When interstitial Cu in h-BN is calculated with r2SCAN+rVV10 with HSE06 band edges (remark: a lower state may be missing), the no-phonon line energy for hole trapping by the defect in charge state 0 is 4.13 eV, the Franck-Condon shift d_FC for capture of a hole by a center of charge 0 is 1.15 eV, the average phonon energy for hole capture in charge state 0 is 85 meV, the classical hole capture barrier (q = 0) is 1.93 eV and the spectral width of the emission at T = 300 K (h⁺ capture, initial q = 0) is 0.77 eV.

We ran r2SCAN with HSE06 band edges on Ir replacing Bi in Aurivillius-phase SrBi₂Ta₂O₉ in No. 36 and found that its no-phonon line energy for hole trapping by the defect in charge state 0 is 1.99 eV, its Franck-Condon shift d_FC for capture of a hole by a center of charge 0 is 0.72 eV, its average phonon energy for hole capture in charge state 0 is 64 meV, its lower limit on the Huang–Rhys factor for hole capture by a center of charge 0 is 11.3, its classical hole capture barrier (q = 0) is 0.56 eV and its spectral width of the emission at T = 300 K (h⁺ capture, initial q = 0) is 0.55 eV.